ScAg2Zn in P4mm, No. 99, (110)-oriented surface, 9.4-Å-thick slab
functional: DFT (PBEsol)
work function Φ: 3.98 eV

SnGeS2Se2 in Cm, No. 8, atomically thin sheet, 1-layer slab
functional: HSE06+D3
computed smallest valence-to-conduction band gap at the same k-point: 1.271 eV
harmonic mean of the directional hole effective masses: 0.527 m_e

K2CdSiTe4 in I-42m, No. 121, (100)-oriented surface, 12.7-Å-thick slab
functional: DFT-LDA
electron affinity (EA): 4.15 eV

CuAl5, (110)-oriented slab, t_film ≈ 9 Å, surface ∥ parent {111}_cubic, outermost Al → Ga
functional: DFT (PBEsol)
work function Φ: 4.09 eV